First-principles data

- NbVO5 (Pnma), Sc substituting for Nb, 1 in 4: DD-PBE0 net spin magnetization integrated over the cell 2 μ_B, maximum local spin moment 0.503 μ_B
- NaSbSe2 (C2/m): DFT (r2SCAN) onset energy of strong light absorption (abs. coeff. 10/μm) 2.036 eV, reflectivity R(λ = 589 nm) 41.15 %, optical constant n at 589 nm 4.508, k (589 nm) 0.548, optical constant n at 193 nm 0.529, k (193 nm) 1.545
- monoclinic In5Se (Cm), (0 1 0) surface plane, 5.8 Å film: DFT (PBEsol) (remark: doubtful) mean density of states in a window of roughly ±0.2 eV centred on EF 0.361 states/eV per atom
- hexagonal Ba2PtCuSb2 (P-6m2), neutral Cu vacancy, 24-atom cell: DFT (r2SCAN) mean density of states in a window of roughly ±0.4 eV centred on EF 0.442 states/eV per atom
- monoclinic ZrTeS4 (C2/m), two-dimensional crystal, 3 layers: HSE06+D3 theoretical lowest direct bandgap 1.617 eV
- monoclinic Li2CuO2 (C2/m), S substitutional on O, 1 in 12: hybrid DFT (HSE06) (remark: doubtful: it includes the strain energy of another functional's geometry) substitution energy 2.7 eV
- monoclinic SrAgBiSe3 (P21/m), (0 1 0) surface plane, 10.4 Å film: hybrid DFT (HSE06) mean distance to the closest neighbouring atom 2.736 angstrom, slab thickness d between the centres of the outermost atoms 11.68 angstrom, separation of the closest pair of atoms 2.538 angstrom
- tetragonal CaRhGa3 (I4mm), (1 0 0) surface plane, 6.3 Å film: optB88-vdW work function Φ 4.0 eV
- Ca6Pt5Au (Immm), (001) surface, 14.7 Å film: DFT (PBEsol) mean density of states in a window of roughly ±0.2 eV centred on EF 0.208 states/eV per atom
- monoclinic HfTeSe4 (C2/m), two-dimensional crystal, 2 layers: rVV10 orientationally averaged effective hole mass (harmonic average) 0.203 m₀
- trigonal Ge6SSe3Te2 (P3m1), Bi substitutional on Te (site 2 of 2), 1 in 6: DFT (r2SCAN) cell parameter a 3.967 angstrom, c lattice constant 21.82 angstrom, average bond length at the dopant site (6 nearest neighbors) 2.997 angstrom, atomic volume change ΔΩ/Ω0 0.785 %
- Nb4O5 (P42/nmc), Lu substituting for Nb, 1 in 16: DFT (PBEsol) substitution energy -1.1 eV